At the HSE06 ΔSCF on r2SCAN+rVV10 geometries level, an N atom (in a molecule with no bond to the surface; bonded to 2 C and Mo; accepting an H bond from O; one of 2 alike) of intact adsorbed Mo(NtBu)2(NMe2)2 on (101) face of alpha-cristobalite SiO2 carrying 4.9 hydroxyls per square nanometre as single silanols (surface coverage 0.61 nm⁻²) (remark: not checked against measurements) shows a shift in N 1s binding energy relative to N bonded to 2 C and Mo in the gas-phase Mo(NtBu)2(NMe2)2 molecule of 0.85 eV. According to r2SCAN ΔSCF on r2SCAN+rVV10 geometries, an N atom (bonded to 3 Si, and to Ge of the surface) of intact adsorbed trisilylamine on clean Ge(100)-p(2×2) with buckled dimers (surface coverage 0.78 nm⁻²) (remark: not checked against measurements; at best metastable, as a reacted form is lower) has a shift in N 1s core ionisation energy relative to nitrogen attached to 3 Si in SiH3(NSi2H6) gas of -0.30 eV, an initial-state contribution to the N 1s core-level shift relative to N bonded to 3 Si in gas-phase SiH3(NSi2H6) of 2.01 eV and an electronic relaxation part of the nitrogen 1s XPS shift, referenced to N attached to 3 Si in SiH3(NSi2H6) vapour of -2.31 eV. According to PBEsol ΔSCF on r2SCAN+rVV10 geometries, an N atom (bonded to 2 C and Si, and to Ti of the surface; one of 2 alike) of intact adsorbed SiMe2(NMe2)2 on bare TiO2 anatase (101) surface (surface coverage 0.86 nm⁻²) (remark: not checked against measurements) has a nitrogen 1s core-level shift (CLS) vs. the N atom with 2 C and one Si as nearest neighbours in the free SiMe2(NMe2)2 molecule of 0.90 eV. At the r2SCAN ΔSCF on r2SCAN+rVV10 geometries level, an N atom (bonded to 2 C, and to In of the surface) of intact adsorbed pyridine on bare InP(110) surface (surface coverage 0.68 nm⁻²) (remark: not checked against measurements; less sure, as electrons probably drifted into a level that the hole pulls down) shows a N 1s CLS relative to N bonded to 2 C in gas-phase pyridine of 0.10 eV and a final-state (screening) part of the N 1s shift (relative to N bonded to 2 C in gaseous pyridine) of -2.23 eV. At the PBEsol ΔSCF on r2SCAN+rVV10 geometries level, an N atom (in C6H18N3Ti; bonded to 2 C and Ti, and to Ga of the surface) of the adsorbed product of the step Ti(NMe2)4 → Ti(NMe2)3* + NMe2* on bare GaAs(110) surface (surface coverage 0.74 nm⁻²) (remark: not checked against measurements; the product may have lower forms) shows a N 1s binding energy shift relative to N bonded to 2 C and Ti in gas-phase TDMAT of 0.85 eV. At the PBEsol ΔSCF on r2SCAN geometries level, the complex formed by the nitrogen interstitial and titanium replacing hafnium in monoclinic hafnium(IV) oxide (P21/c) (charge +3, atom: N with 3 O at 1.40 to 1.44 Å, 1 Ti at 2.29 Å and 2 Hf at 2.84 to 2.88 Å, part of the defect) (remark: such values missed their lab check) shows a N 1s BE shift referenced to the nitrogen-on-oxygen defect with charge -1 of 9.26 eV. At the PBEsol ΔSCF on r2SCAN+rVV10 geometries level, an N atom (in C8H25N4Zr; bonded to 2 C and Zr; one of 3 alike) of reacted Zr(NMe2)4 (turned into C8H25N4Zr (with H from the slab, on O)) on Si0.5Ge0.5(100), with OH on each dimer's Si and H on its Ge, on alternate sides of the row (coverage 0.82 per nm²) (remark: not checked against measurements; one random arrangement of the alloy; other products may be lower) shows a N 1s XPS chemical shift referenced to nitrogen bonded to 2 C and Zr in gaseous tetrakis(dimethylamido)zirconium(IV) of -0.77 eV. At the PBEsol ΔSCF on r2SCAN+rVV10 geometries level, an N atom (in NH2; bonded to 2 H, and to 2 Ni of the surface; one of 2 alike) of the adsorbed product of the step N2H4 → NH2* + NH2* (N2H4 dissociates at its N-N bond) on bare Ni(111) (coverage 1.20 per nm²) (remark: not checked against measurements; the product may have lower forms) shows a work-function-corrected N 1s BE shift (adsorbate-free surface Φ added) relative to N bonded to 2 H and N in gas-phase N2H4 of -2.73 eV. According to PBEsol ΔSCF on HSE06 geometries, an N atom (bonded to 3 Si at 1.76 to 1.86 Å; 5.2 Å from the defect's centre; 0.1 Å into the amorphous Si3N4 from the interface) at interstitial H (charge +1; 0.4 Å into the Si from the interface) in a stack of Si(001) with an overlayer of Si3N4 (remark: atoms' shifts narrowly missed their lab check; one small model of the interface) has a ΔEB(N 1s) referenced to the average line position inside the a-Si3N4 layer without the defect of -0.08 eV, a N 1s core-level shift in the initial-state approximation, relative to the average for atoms inside the amorphous Si3N4 in the absence of the defect of 0.57 eV and a final-state contribution to the N 1s core-level shift relative to the mean line inside defect-free amorphous Si3N4 of -0.65 eV. According to PBEsol ΔSCF on r2SCAN+rVV10 geometries, an N atom (bonded to 2 C and Ti, and to Zr of the surface; one of 2 alike) of intact adsorbed Ti(NMe2)4 on bare, unpassivated (-111) surface of the monoclinic polymorph of ZrO2 (surface coverage 0.75 nm⁻²) (remark: not checked against measurements) has a N 1s binding energy shift relative to N bonded to 2 C and Ti in gas-phase TDMAT of -0.18 eV. According to PBEsol ΔSCF on r2SCAN geometries, an N atom (bonded to 5 Ti at 2.04 to 2.10 Å; 2.3 Å from the defect's centre; 2.2 Å into the electrode from the electrode's outer plane) at a Ti vacancy (in the electrode's outer plane) in a stack of TiN(001)/m-HfO2(010)/TiN(001) stack with 3.7 extra O atoms per nm² (remark: atoms' shifts narrowly missed their lab check; one small model of the interface; includes a wider rearrangement of the stack; atoms move off their sites) has a N 1s binding energy shift with respect to the same atom without the defect of -0.55 eV, a N 1s chemical shift due to initial-state effects, relative to the same atom in the defect-free system of -0.49 eV and a final-state contribution to the N 1s core-level shift relative to the same atom without the defect of -0.06 eV. At the r2SCAN ΔSCF on HSE06 geometries level, an N atom (bonded to 2 Si at 1.72 to 1.77 Å and 1 Sb at 2.18 Å; bonded to the added Sb; 5.1 Å into the amorphous Si3N4 from the other interface) at a Si dangling bond (backed by three N) with Sb in place of the Si (charge 0; 6.6 Å into the amorphous Si3N4 from the interface) in a stack of SiO2 on Si3N4 (remark: atoms' shifts narrowly missed their lab check; one small model of the interface) shows a ΔEB(N 1s) referenced to the average line position inside the a-Si3N4 layer without the defect of -0.33 eV. At the r2SCAN ΔSCF on HSE06 geometries level, an N atom (bonded to 4 Ga at 1.94 to 1.97 Å; 5.1 Å from the defect's centre; 1.0 Å into the Al0.25Ga0.75N from the interface at the Ga face (0001) of GaN) at an N vacancy (charge +1; 6.1 Å into the Al0.25Ga0.75N from the interface at the Ga face (0001) of GaN) in a stack of pseudomorphic Al0.25Ga0.75N/GaN(0001) (remark: atoms' shifts narrowly missed their lab check; one small model of the interface; the alloy is an ordered stand-in) shows a N 1s binding energy shift with respect to the same atom without the defect of 0.33 eV. At the HSE06 ΔSCF on r2SCAN geometries level, the complex formed by calcium replacing gallium and arsenic replacing nitrogen in hexagonal gallium mononitride (charge +3, atom: N with 1 As at 1.89 Å, 2 Ga at 1.94 to 1.96 Å and 1 Ca at 2.24 Å, 1.7 Å from the defect) (remark: such values missed their lab check) shows a ΔEB(N 1s) relative to the perfect crystal of 1.15 eV. At the r2SCAN ΔSCF on r2SCAN+rVV10 geometries level, an N atom (bonded to 2 C and Hf; N-C 1.45 Å, N-Hf 2.08 Å) of intact adsorbed Hf(NEtMe)4 on InGaZnO4 (amorphous, 6.9 surface OH per nm²) (surface coverage 0.43 nm⁻²) (remark: not checked against measurements; one small patch, and a learned potential made the glass; the surface is metastable, as it has a lower form; at best metastable, as a reacted form is lower) shows a change in N 1s binding energy from its value for N bonded to 2 C and one Hf in tetrakis(ethylmethylamido)hafnium(IV) vapour of -0.55 eV, an initial-state N 1s CLS (ref. N bound to 2 C and Hf in TEMAH gas) of 0.13 eV and a final-state term ΔE_final of the N 1s binding-energy shift from N with 2 C and one Hf as nearest neighbours in Hf(NEtMe)4 vapour of -0.68 eV. According to r2SCAN ΔSCF, Ca on Al's site next to a vacancy of N in wurtzite AlN (P63mc) (charge 0, atom: N with 3 Al at 1.83 to 1.84 Å and 1 Ca at 2.20 Å, 2.2 Å from the defect) (remark: such values missed their lab check) has a ΔEB(N 1s) relative to the perfect crystal of -1.02 eV, an initial-state contribution to the N 1s core-level shift relative to the perfect crystal of -0.96 eV and a final-state contribution to the N 1s core-level shift relative to the perfect crystal of -0.06 eV. According to HSE06 ΔSCF on r2SCAN+rVV10 geometries, an N atom (in C5H14NOSn; bonded to 2 C and Sn, and to Zn of the surface) of the adsorbed product of the step O-Sn(iPr)(NMe2)2* + H2O → O-Sn(iPr)(NMe2)(OH)* + HNMe2 (earlier: Sn(iPr)(NMe2)3 binds at O-H and loses NMe2 as HNMe2) on hydroxylated (0001) surface of wurtzite ZnO with 5.6 bridging OH groups per nm² (surface coverage 0.92 nm⁻²) (remark: not checked against measurements; the slab has an unscreened polarization field; the product may have lower forms) has a core-level N 1s binding-energy shift (relative to N bonded to 2 C and Sn in gaseous Sn(iPr)(NMe2)3) of -1.74 eV. At the r2SCAN ΔSCF on r2SCAN+rVV10 geometries level, an N atom (in NH2; bonded to 2 H, and to 2 Cu of the surface) of the adsorbed product of the step NH3 → NH2* + H* (NH3 dissociates at a bond to H) on bare Cu(111) slab (surface coverage 1.14 nm⁻²) (remark: not checked against measurements; the product may have lower forms) shows a XPS chemical shift of N 1s vs. N bonded to 3 H in NH3(g) (adsorbate-free surface work function added) of -3.16 eV, an initial-state N 1s binding energy shift (vs. N bound to 3 H in gaseous NH3, work function of the adsorbate-free surface added) of 1.36 eV and a final-state (FS) term of the N 1s CLS (ref. N bound to 3 H in NH3 gas, adsorbate-free surface WF added) of -4.52 eV.